SrLa8Zr7N16(103) surface [P1] by r²SCAN -> E_surf 0.90 J/m2
KAg23Ni7InF48 [P-1] by r2SCAN+U -> mass per unit volume 6.00 g/cm³
CsAgPt3Se4 [P6/mmm], V_Ag (q = 0) by r2SCAN+rVV10 -> net moment change per monovacancy (ΔM_vac) 0.00 μB
LaMn2Ge2 [I4/mmm] by r²SCAN -> V/N 19.7 A^3/atom
Hf2MnHg2 [I4/mmm] by r²SCAN -> mass per unit volume 14.11 g/cm³, decomposition energy ΔEd (compound minus competing phases) 104 meV/atom, cohesive energy per atom 3.40 eV atom⁻¹, electronic DOS g(EF) 0.50 per eV per atom
La11Cr4ThN20 [P422] by r²SCAN -> formation energy from the elements -1.41 eV atom⁻¹
BaScGa(21-31) surface [P-62m] by GGA-PBEsol -> E_surf 0.63 J/m2
Zr3C2Po [P6_3/mmc] by r²SCAN -> modulus of rigidity 94 GPa, tensile modulus 234 GPa
LiMgSn2Ta3WO16 [P-42_1m] by r²SCAN -> formation energy from the elements -2.63 eV atom⁻¹
Ca2MnN3 [C2/c] by r²SCAN -> formation energy from the elements -0.98 eV atom⁻¹
CaHf(CN2)3 [R3c] by r2SCAN+U, at the ground state's structure -> estimated depth of the Ce³⁺ 5d level below the conduction band edge 0.60 eV
Ta14S29 [P1] by r2SCAN+rVV10 -> formation energy from the elements -1.14 eV atom⁻¹
Tl3Ru4O14 [C2] by r²SCAN (remark: the magnetic order is undecided) -> maximum atomic magnetic moment μ_max 1.21 μB, net magnetization 0.00 T, unsigned degree of spin polarisation at EF 0.00 %, FM stabilisation energy against the most favourable competing order -77 meV per magnetic atom
Ta3Be2Si(211) surface [Fd-3m] by r²SCAN -> E_surf 2.53 J/m2
Li2Ni2Ga3 [C2/m] by r²SCAN -> V/N 13.1 A^3/atom
Be2Au4O5(OH)3F3 [P2_1/m] by PBE0 -> V/N 11.0 A^3/atom
Bi4Mg3Te9 [C2/m], (001) surface by r2SCAN+rVV10 -> E_surf 0.29 J/m2
NiCu2In5Sn [P3m1] by r²SCAN -> total magnetic moment per atom 0.00 μB per atom
Au3TaTe4(111) surface [P-43m] by r2SCAN+rVV10 -> E_surf 0.52 J/m2
Sc2Fe2RuAl [C2/m] by r²SCAN -> modulus of rigidity 62 GPa, tensile modulus 159 GPa
AgZn2InS4 [I-4] by HSE -> formation energy from the elements -0.75 eV atom⁻¹
Zn4PSeSCl(102) surface [I-4] by r²SCAN -> E_surf 0.50 J/m2
KRhP2O7 [P2_1/c] by HSE -> calculated min. direct gap 3.74 eV
Li2CaBeAl2N4 [Pc] by HSEsol -> V/N 10.0 A^3/atom